First-principles data

Compound	Symmetry	System	Functional	Remark	Result
wurtzite AlN	P63mc	Ge on Al's site next to Zr on Al's site, charge +1, spin 1/2, about Cs symmetry, nucleus: N with 1 Ge at 1.85 Å, 2 Al at 1.91 Å and 1 Zr at 2.24 Å, 2.24 Å from the atom with the most spin	r2SCAN on HSE06 geometries	this charge is never the stable one; rough, as it's sensitive to the k-mesh; in a test radical the isotropic part was over 25% off the all-electron value	isotropic ¹⁴N hfcc 4.94 MHz; dipolar hyperfine coupling T of ¹⁴N (A∥ = A_iso + 2T) 0.60 MHz
GaN	-	Sn–H defect pair (Sn_Ga–H_i), charge +1, spin 1/2, about Cs symmetry, nucleus: N with 1 H at 1.03 Å and 3 Ga at 1.97 Å, 2.54 Å from the atom with the most spin	DD-PBE0 on HSE06 geometries	this charge is never the stable one	isotropic ¹⁴N hfcc 108 MHz; dipolar hyperfine coupling T of ¹⁴N (A∥ = A_iso + 2T) 1.65 MHz; ¹⁴N nuclear quadrupole coupling constant 1.60 MHz; spin-up minus spin-down electron count in the atom's Voronoi cell 0.096 electrons